Crystal  Space group  Case  Method  Result
spinel MoNa$_2$O$_4$  -  (310) slab  r2SCAN  surface energy σ 0.6 J/m2
ordered SrSe$_{0.5}$S$_{0.5}$  R$\bar{3}$m  -  r2SCAN  formation energy from the elements -2.4 eV/atom
Pd$_2$RhNb  I4/mmm  -  r2SCAN  elastic shear modulus 97 GPa; E-modulus 256 GPa
Ga$_8$ZnNi$_{10}$Hf  I4/m  -  r2SCAN  magnetic moment 0.0 μB per atom
Al$_2$Cd$_{15}$Ca$_2$Si$_6$O$_{32}$  P$\bar{1}$  -  r2SCAN  compression modulus 76 GPa
FeAl$_5$B$_3$As$_9$O$_{36}$  C2  -  r²SCAN+U  elastic shear modulus 33 GPa; E-modulus 81 GPa
Te$_2$SO$_7$  Pmn2$_1$  -  r²SCAN+rVV10  E$_{exfol}$ 45.6 meV/Å^2; non-dispersion part of the exfoliation energy 29.4 meV/Å^2
InSmSrSeS$_3$  Pnma  -  r²SCAN+rVV10  density ρ 5.24 g/cm3; energy above the convex hull of competing phases -1 meV/atom